Calculations on CaSnP4O12 in C2/c with r2SCAN meta-GGA yield an electron mass (at 8° from a) of 1.5 m_e, an electron mass (along b) of 4.9 m_e and an electron mass (at 8° from the normal to the ab plane) of 6.2 m_e.
With r2SCAN meta-GGA, we obtain for Sn2Nb5Ti in P-4m2 a states at the Fermi level per eV per atom of its element (Ti 3d) of 1.52, a states at the Fermi level per eV per atom of its element (Nb 4d) of 1.46, a states at the Fermi level per eV per atom of its element (Sn 5s) of 0.035 and a states at the Fermi level per eV per atom of its element (Sn 5p) of 0.32.
With r2SCAN meta-GGA, we obtain for Fe15Ni in Pm-3m an electrons per atom (filled shells, Fe 3d) of 6.8, a band centre from the Fermi level (filled shells, Fe 3d) of -2.38 eV, an electrons per atom (filled shells, Ni 3d) of 8.7 and a band centre from the Fermi level (filled shells, Ni 3d) of -2.88 eV.
With r2SCAN+U, we obtain for CsMnMo2O8 in C2/m an electrons per atom (filled shells, O 2p) of 4.8 and a band centre from the valence band top (filled shells, O 2p) of -2.83 eV.
Calculations on C8H8O in P21/c with HSE06 hybrid DFT yield a computed least direct gap of 4.31 eV and a computed band gap with spin-orbit coupling of 4.32 eV.
With r2SCAN meta-GGA, we obtain for Ga8Pt2Ir in C2/m an electrons per atom (filled shells, Ir 5d) of 8.0, a band centre from the Fermi level (filled shells, Ir 5d) of -3.14 eV, an electrons per atom (filled shells, Pt 5d) of 8.9, a band centre from the Fermi level (filled shells, Pt 5d) of -4.13 eV, an electrons per atom (filled shells, Ga 4s) of 1.1 and a band centre from the Fermi level (filled shells, Ga 4s) of -6.48 eV.
With r2SCAN meta-GGA, we obtain for RhPdZn2 in P4/mmm a field gradient Vzz (Zn) of 0.58 ×10²¹ V/m², a field gradient's asymmetry (Zn) of 0.00, a quadrupole coupling size (Zn) of 1.72 MHz and a highest NQR line (Zn) of 0.517 MHz.
Calculations on Li4NiPdO6 in C2 with r2SCAN+U yield a hole mass (normal to the ab plane) of 3.1 m_e, a hole mass (along b) of 3.2 m_e and a hole mass (along a) of 7.2 m_e.
With HSE06 hybrid DFT, we obtain for Cs2SrAs2O7 in C2/c a computed band gap of 5.80 eV.
Calculations on Zn8Cu2Ir in Immm with r2SCAN meta-GGA yield a states at the Fermi level of 0.25 per eV per atom.
With r2SCAN+rVV10 shifted to the HSE06 gap, we obtain for C14H12CdO7 in Ima2 a refractive index at 589 nm (along a) of 2.03, a refractive index at 589 nm (along b) of 1.61 and a refractive index at 589 nm (along c) of 1.82.
With r2SCAN+rVV10, we obtain for Cs2RbAg2Br7 in I4/mmm an interband ε2 (0.5 eV) of 6.7, an interband ε2 (0.75 eV) of 6.1, an interband ε2 (1 eV) of 6.7, an interband ε2 (1.25 eV) of 5.8, an interband ε2 (1.5 eV) of 2.7 and an interband ε2 (2 eV) of 0.98.
Calculations on SnCaBa2Te4 in P2/m with r2SCAN+rVV10 yield an electron mass (along b) of 0.39 m_e, an electron mass (at 8° from [101]) of 0.40 m_e and an electron mass (at 8° from [10−1]) of 0.50 m_e.
Calculations on Ni2PdCu6 in P-6m2 with r2SCAN meta-GGA yield a reflectance (450 nm) of 58 %, a reflectance (550 nm) of 65 %, a reflectance (633 nm) of 69 % and a reflectance (650 nm) of 70 %.
With r2SCAN+U, we obtain for perovskite CrEuO3 a magnetisation of 1.25 T and a spin polarisation at Fermi level of 80 %.
Calculations on TaLiCs2Se4 in Fddd with r2SCAN+rVV10 yield an energy above hull of 0.0 meV/atom, a cohesive energy of 4.14 eV/atom, a density of 4.62 g/cm³ and a formation energy with spin-orbit coupling of -1.352 eV/atom.
With r2SCAN+rVV10 shifted to the HSE06 gap, we obtain for Pb2Br3Cl in C2/m an onset of direct absorption at 1 per μm of 3.94 eV, a computed onset above band gap of 0.07 eV, an onset of direct absorption at 10 per μm of 4.44 eV, a direct absorption at 589 nm of 0.00 per μm and an efficiency of an ideal solar cell 0.5 μm thick by direct absorption of 0.0 %.
Calculations on Ca3SrSi4 in Pmm2 with r2SCAN meta-GGA yield a colour CIELAB (L*) of 69, a colour CIELAB (a*) of -5, a colour CIELAB (b*) of -2 and a colour CIELAB (C*) of 5.
With r2SCAN meta-GGA, we obtain for Sn4Mg2Ca3 in C2/m a states at Fermi level with spin-orbit coupling of 0.21 per eV per atom.
Calculations on IrBa3LiO6 in C2/c with r2SCAN meta-GGA yield an electrons per atom (filled shells, Ba 5p) of 5.8, a band centre from the valence band top (filled shells, Ba 5p) of -11.91 eV, an electrons per atom (filled shells, Ir 5d) of 6.3, a band centre from the valence band top (filled shells, Ir 5d) of -4.32 eV, an electrons per atom (filled shells, O 2p) of 5.1 and a band centre from the valence band top (filled shells, O 2p) of -2.97 eV.
Calculations on Rb2LiSbCl6 in Fm-3m with r2SCAN+rVV10 yield an electrons per atom (filled shells, Rb 4p) of 6.0, a band centre from the valence band top (filled shells, Rb 4p) of -9.91 eV, an electrons per atom (filled shells, Sb 5s) of 2.0, a band centre from the valence band top (filled shells, Sb 5s) of -7.11 eV, an electrons per atom (filled shells, Sb 5p) of 1.9 and an electrons per atom (filled shells, Cl 3p) of 5.6.
With r2SCAN meta-GGA, we obtain for barium magnesium carbonate in R-3 a distance to the next valence band of 0.13 eV.
With r2SCAN+rVV10, we obtain for C13H11CuNO4 in Cc a quadrupole coupling size (Cu) of 36.1 MHz and a highest NQR line (Cu) of 18.4 MHz.
Calculations on Dy2Tl in Pmmn with r2SCAN meta-GGA yield a resistivity times mean free path along worst axis of 47.8 ×10⁻¹⁶ Ω m² and a spin polarisation of current of 16 %.
Calculations on Bi2In6Ag in P21/c with r2SCAN+rVV10 yield a formation energy of 0.04 eV/atom.
With r2SCAN+rVV10, we obtain for CsEuAsS3 in P21/c a magnetic moment of 1.17 μB/atom.
Calculations on K3LaY2Te6 in C2/m with r2SCAN+rVV10 yield a distance to the next valence band of 0.00 eV.
Calculations on Mg3CoO4 in Cmmm with r2SCAN+U yield a bulk modulus of 173 GPa.
Calculations on Ga3O7As in R3m with r2SCAN meta-GGA yield a bulk modulus of 160 GPa.
Calculations on InY3Ge2 in Pnma with r2SCAN meta-GGA yield a states at the Fermi level of 0.40 per eV per atom.
With r2SCAN meta-GGA, we obtain for Li6NdB3O9 in P21/c an electron effective mass of 0.73 m_e.
With r2SCAN+U, we obtain for Sr7Mn4O13 in P21/c a formation energy of -2.71 eV/atom.